Calculated properties

RbTlMnBr4 (space group P2_1/m) by r2SCAN+U+rVV10 => average volume per atom 34.0 Å³/atom
Cs3TmY2Te6 (space group C2/m) by r2SCAN+rVV10 => average volume per atom 38.5 Å³/atom
MgHf4Zn (space group P4/mmm) by r2SCAN meta-GGA => average volume per atom 21.0 Å³/atom
LaTiPO (space group P4/nmm) by r2SCAN meta-GGA => average volume per atom 18.9 Å³/atom
Ba2TeS (space group P6_3/mmc) by r2SCAN+rVV10 => average volume per atom 37.8 Å³/atom
Tl2YAcS4 (space group P2/m) by r2SCAN+rVV10 => average volume per atom 28.3 Å³/atom
Mg2IrGa3 (space group R-3m) by r2SCAN meta-GGA => average volume per atom 16.4 Å³/atom
Y6CoS5 (space group C2/m) by r2SCAN meta-GGA => average volume per atom 21.7 Å³/atom
Cs2Hg2ThI6 (space group C2/m) by r2SCAN+rVV10 => average volume per atom 46.6 Å³/atom
C9H16CuN2O7 (space group P-1) by r2SCAN+rVV10 => average volume per atom 8.8 Å³/atom
CaV2O6 (calcium metavanadate) (space group C222) by r2SCAN meta-GGA => average volume per atom 13.6 Å³/atom
Ba3O2(AsO4) (space group Cmc2_1) by r2SCAN meta-GGA => average volume per atom 19.8 Å³/atom